We ran r2SCAN on hexagonal Zr$_{3}$Ir$_{2}$AuAl$_{3}$ in P$\bar{6}$2m and found that its formation energy per atom is -0.90 eV per atom.